1. Nb2Ti2C3 in C2/m, #12: r²SCAN+SOC density of electronic states g(E) within roughly 0.2 eV on either side of the Fermi level 0.354 states/eV per atom
2. gamma-Nb5Si3, W replacing Si, dopant: W, 16.7%: HISS density of electronic states g(E) within roughly 0.4 eV on either side of the Fermi level 0.479 states/eV per atom
3. ScRhCu2 in I4/mmm: DFT-HSE06 theoretical E_gap 0.00 eV
4. TiS in P6_3/mmc, #194, (11-20) surface plane, slab thickness = 14.4 Å: AM05 WF 3.66 eV
5. Mg2Ge3O8 in C2/m: WC E_f -2.14 eV per atom
6. CoBaS2O8 in C2/m, #12: DFT-PBEsol volume 13.7 Å^3/atom
7. ReMo2NbS8 in Imm2, #44, neutral S self-interstitial, 24-atom supercell, elemental reference states: r²SCAN+D3(BJ) (remark: doubtful: the cells may differ in a second way, such as a distortion that only some of them made, so their differences needn't come from the stated change) E_form 2.46 eV
8. HfZr3CN2 in C2: DFT-r2SCAN unit-cell edge length a 6.481 Å, unit-cell edge length b 9.341 Å, c-axis lattice parameter 4.584 Å, crystallographic density D_x 8.321 g cm⁻³, average nearest-neighbor distance ⟨d_NN⟩ 2.250 Å, mean nearest-neighbour (NN) distance of carbon for a coordination number of 6 2.310 Å
9. Zn5NiSc6 in Cmmm, #65: PET-OMat-S (machine-learned potential) polycrystalline shear modulus in the Voigt-Reuss-Hill approximation 40.28 GPa, aggregate Young's modulus Y (VRH) 103.0 GPa, Poisson's ratio ν_H in the Hill approximation 0.279, polycrystalline P-wave velocity 5.143 km/s, polycrystalline shear wave velocity 2.849 km/s, elastic Debye temperature θ_D 358.7 K
10. TiZr2GeO8 in P2, #3, Sb replacing Ge, site fraction 1/4: DFT-r2SCAN M_tot per cell 1 μ_B, maximum local spin moment 0.213 μ_B
11. NbHf4C2N3 in Cm, #8, (010) surface plane, slab thickness = 6.8 Å: HSE12s (remark: doubtful) density of electronic states g(E) within roughly 0.2 eV on either side of the Fermi level 0.235 states/eV per atom
12. Fe3Pt2Pd in P4/mmm, (101) surface, 10.4 Å film: DFT-r2SCAN (remark: doubtful: it includes the strain energy of another functional's geometry) surface energy per unit area 2.10 J m-2
13. Cd3ZnMg2SeSTe4 in Cm, #8: DFT-r2SCAN mean nearest-neighbour (NN) distance of magnesium for a coordination number of 4 2.662 Å, mean nearest-neighbour (NN) distance of zinc for a coordination number of 4 2.598 Å
14. VCu3Se4 in P-43m, #215: SCAN theoretical E_gap 1.03 eV
15. Co4Fe3 in I4/mmm, #139, neutral vacant Co site (14-fold site), cell size N_atoms = 35: DFT-PBEsol density of electronic states g(E) within roughly 0.4 eV on either side of the Fermi level 0.787 states/eV per atom, DOS spin polarization near E_F -55.38 %, M_tot per cell 72.45 μ_B, maximum local spin moment 2.756 μ_B
16. Cu3IrMg4 in P4/mmm, #123, neutral Mg-on-Cu antisite defect (site 3 of 3), 32-atom supercell, elemental reference states: PET-OMat-S (machine-learned potential) E_form 0.74 eV
17. SnTi2Hf2S10 in C2/m, #12: rVV10 volume 21.8 Å^3/atom
18. Sr2SiO4 in P2_1/m, #11, (110) surface plane, slab thickness = 7.7 Å: DFT-r2SCAN surface energy per unit area 1.16 J m-2
19. HgNaSe in C2/m, #12, (010) surface plane, slab thickness = 5.4 Å: r²SCAN+SOC (remark: doubtful: it includes the strain energy of another functional's geometry) surface energy per unit area 0.23 J m-2
20. RbLi2F3 in I4/mmm, (100) surface, 9.6 Å film: HISS theoretical minimum direct band gap 8.537 eV
21. CrV7 in I4/mmm, #139, (100) surface plane, slab thickness = 8.3 Å: vdW-DF-C09 (remark: doubtful: it includes the strain energy of another functional's geometry) surface energy per unit area 3.05 J m-2
22. Ga2BaSi2 in Cmcm, #63, (100) surface plane, slab thickness = 4.3 Å: DFT-HSE06 theoretical E_gap 0.00 eV
23. ordered Hf0.5Zr0.5W2 in F-43m, #216: r²SCAN+D3(BJ) E_f -0.14 eV per atom
24. ordered PbS0.625Se0.375 in P-1, #2, neutral vacant S site (site 1 of 3), 32-atom supercell, elemental reference states: SOGGA11 (remark: doubtful: it includes the strain energy of another functional's geometry) E_form 1.78 eV
25. CuTl2AsO4 in P2_1, #4, neutral vacant Tl site (3-fold site), cell size N_atoms = 32: DFT-r2SCAN M_tot per cell 1 μ_B, maximum local spin moment 0.256 μ_B
26. In3GaZn8La3 in P1, #1, near configuration: DFT-r2SCAN closest separation of the Ga atom pair 2.641 Å
27. CaSnSe2 in P4/mmm: vdW-DF2 C44 18.08 GPa, Poisson's ratio ν_H in the Hill approximation 0.248, polycrystalline P-wave velocity 4.176 km/s, polycrystalline shear wave velocity 2.418 km/s, elastic Debye temperature θ_D 258.6 K
28. ZnAuCa4 in P4/mmm, #123, neutral Ar interstitial defect, 24-atom supercell, elemental reference states: DFT-PBEsol E_form 2.53 eV
29. Hf5ZrN5 in C2/m, neutral Hf vacancy (site 3 of 3), 33-atom cell: DFT-r2SCAN average outward relaxation of the first-neighbor shell around the defect 0.090 Å, maximum atomic displacement in the host lattice 0.125 Å
30. B2 CoTi, Ag replacing Ti, site fraction 1/16: DFT-r2SCAN unit-cell edge length a 2.986 Å, mean dopant–neighbour distance over the 8 closest atoms 2.694 Å, ΔV/V (per-atom volumes) -0.187 %
31. VBaAsO6 in P312, #149: DFT-HSE06 theoretical minimum direct band gap 2.968 eV, reciprocal of the direction-averaged inverse hole effective mass 2.066 m_0
32. Ga6IrRuBa2 in Fm-3m, #225: DFT-PBEsol unit-cell edge length a 9.609 Å